DFT results

crystal & symmetry & case & method & remark & result \\
\hline
UPd2Al3 & P6/mmm & neutral Pd-on-U antisite, 36-atom cell, from the pure elements & r²SCAN & not the ground state; doubtful: it includes the strain energy of another functional's geometry & formation energy 1.53 eV \\
(110) monoclinic Ba3Pd2Ge4 surface & C2/m & slab thickness = 4.0 Å & HSE12s & - & electron affinity 2.48 eV \\
(10-10) hexagonal CaCu2Al surface & P63/mmc & slab thickness = 3.6 Å & HSE06 & doubtful: it includes the strain energy of another functional's geometry & surface energy 1.33 J/m² \\
(10-10) hexagonal Mg6MnGa2 surface & P-62m & slab thickness = 20.8 Å & vdW-DF-cx & not the ground state; doubtful: it includes the strain energy of another functional's geometry & surface energy 0.90 J/m² \\
ZrGaSe & P4/nmm & P substituting for Se, 1 in 8 & PET-OMat-S (machine-learned potential) & - & substitution energy 0.70 eV \\
monoclinic Rb2ZnAsH & P21/m & - & LDA & doubtful: it includes the strain energy of another functional's geometry & formation energy -0.36 eV per atom \\
Sc3Zr & C2/m & - & OFR2 & - & density of states within about 0.4 eV of the Fermi level 1.579 states/eV per atom \\
monoclinic GaAl2N3 & C2/m & neutral antisite Ga on the Al sublattice (Ga_Al) (site 1 of 2), vs. pure elements, 48 atoms/cell & r²SCAN+D4 & doubtful: it includes the strain energy of another functional's geometry & formation energy 2.62 eV \\
monoclinic RbAgInCl6 & C2 & - & PBEsol & doubtful: the average over energy may be far from the value at the Fermi level itself, and can even change the other way & density of states within about 0.4 eV of the Fermi level 0.337 states/eV per atom \\
monoclinic Ga8N7P & Cm & neutral N vacancy defect (v_N) (site 2 of 5), vs. pure elements, 32 atoms/cell & PET-OMAD-S (machine-learned potential) & - & formation energy 2.43 eV \\
orthorhombic BaYCuTe3 & Cmcm & Zn dopant on a Cu site (Zn_Cu), dopant: Zn, 16.7% & r²SCAN & - & lattice constant a 4.429 Å; lattice constant b 15.01 Å; lattice constant c 11.45 Å; mean distance from the doped site to its 4 nearest neighbours 2.668 Å; change in volume per atom 0.497 % \\
monoclinic ScGeSbTe4 & Cm & neutral Cu interstitial (Cu_i), periodic cell with 42 atoms & vdW-DF-cx & - & theoretical gap between filled and empty levels 0.000 eV \\
BaAgSF & P4/nmm & (100) surface, 4.2 Å film & HISS & - & theoretical smallest direct gap 2.577 eV \\
cubic K4Ta3BiO12 & Im-3m & Ti dopant on a Ta site (Ti_Ta), 1 out of 6 & PBE0 & - & theoretical gap between filled and empty levels 0.000 eV \\
Ge2Si & C2 & (001) surface, 12.1 Å film, hydrogen-capped & PBEsol & - & theoretical band gap 1.27 eV \\
orthorhombic Au3Sn & Cmcm & - & PBEsol & - & formation energy -0.04 eV per atom \\